- orthorhombic ordered In1.5Ga0.5NAs [#38], Si(Ga) center, substituted fraction x = 1/4: DFT (PBEsol) DOS near E_F (about ±0.4 eV) 0.105 states/eV per atom
- rhombohedral Y8CTe3S3 [#166]: HSE12s DOS near E_F (about ±0.4 eV) 0.383 states/eV per atom
- rhombohedral Pt2Ni3 [#166]: DFT-LDA DOS near E_F (about ±0.4 eV) 1.562 states/eV per atom, near-E_F spin polarization -47.63 %, largest single-site spin moment (m_max) 0.696 Bohr magnetons
- YMn2B2 [I4/mmm], neutral Mn-on-Y antisite, 25-atom cell: r²SCAN+rVV10 DOS near E_F (about ±0.4 eV) 0.453 states/eV per atom, near-E_F spin polarization -9.86 %, total magnetic moment per cell 24.81 Bohr magnetons, largest single-site spin moment (m_max) 4.388 Bohr magnetons
- hexagonal ZrO [P-62m], Ag substituting for Zr (6-fold site), 1 in 18: DFT (PBEsol) DOS near E_F (about ±0.4 eV) 0.251 states/eV per atom
- triclinic Pd4PtNiGe3 [#1]: DFT (PBEsol) DOS near E_F (about ±0.4 eV) 0.259 states/eV per atom
- rhombohedral Zr2VFe3 [#166], Pt(Fe) center, substituted fraction x = 1/12: DFT (PBEsol) DOS near E_F (about ±0.4 eV) 1.041 states/eV per atom, near-E_F spin polarization -17.99 %, total magnetic moment per cell 5.545 Bohr magnetons, largest single-site spin moment (m_max) 0.829 Bohr magnetons
- hexagonal Pu2Ir3Rh3B4 [#191], Vac(B)⁰ center (next to 6 Ir), 24-atom host supercell: r2SCAN meta-GGA DOS near E_F (about ±0.4 eV) 0.628 states/eV per atom, near-E_F spin polarization 61.40 %, total magnetic moment per cell 21.24 Bohr magnetons, largest single-site spin moment (m_max) 5.366 Bohr magnetons